The (210) surface of Cd4BeTe5 (space group I-4) (ending in Te over Cd4BeTe3) was studied in r2SCAN+rVV10, where its out-of-plane displacement of outer tellurium atoms (positive away from the slab centre) equals 0.16 angstrom.

The (10-10) surface of Na3Sr3GaP4 (space group P63mc) (ending in Sr over 2 Na) was studied in r2SCAN+rVV10, where its out-of-plane displacement of outer strontium atoms (positive away from the slab centre) equals -0.13 angstrom.